CaY3Ru2 (P4/mmm) by DFT (r2SCAN) => average partial charge on calcium by Bader partitioning 0.92 e, average partial charge on yttrium by Bader partitioning 1.18 e, average partial charge on ruthenium by Bader partitioning -1.99 e
Ba2ThRuO6 (C2/m) by hybrid DFT (HSE06) => calculated band gap 1.83 eV
Ca5Pt2Sb (I4/mcm) by DFT (r2SCAN) => reflectance trough wavelength 540 nm, R at the reflectance dip 33 %
Na3LiTi2O6 (C2/m) by DFT (r2SCAN) => ΔH_f -2.72 eV/atom
LiSrTeI (R-3m) by r2SCAN+rVV10 => ΔH_f -1.67 eV/atom
CrMnIrAl (F-43m) by DFT (r2SCAN) => Cr 3d orbital occupancy per atom 5.1, chromium 3d band centre (filled states only, Fermi level at zero) -2.48 eV, Mn 3d orbital occupancy per atom 5.5, manganese 3d band centre (filled states only, Fermi level at zero) -2.95 eV, Ir 5d orbital occupancy per atom 8.1, iridium 5d band centre (filled states only, Fermi level at zero) -3.33 eV
C12H13ClO4 (P-1) by hybrid DFT (HSE06) => calculated band gap 3.87 eV
K2MnTe2 (Ibam) by r2SCAN+rVV10 => a-axis electron effective mass 3.7 m₀, electron effective mass along the c axis 7.5 m₀, m_e*[010] 8.9 m₀
ScHfSi4 (Amm2) by DFT (r2SCAN) => mean imaginary part of the interband dielectric function from 800 to 2500 nm 29
K2UMoO6 (I4/mmm) by r2SCAN+U => Mo 4d orbital occupancy per atom 3.7, occupied Mo 4d band center relative to the valence band maximum -3.69 eV, O 2p orbital occupancy per atom 4.7, occupied O 2p band center relative to the valence band maximum -3.32 eV
BaCaHg2F8 (I-4m2) by hybrid DFT (HSE06) => calculated band gap 4.35 eV
2H-lanthanum dibromide by r2SCAN+rVV10 => abs(C_Q) for Br 4.02 MHz, highest ν_NQR(Br) 2.01 MHz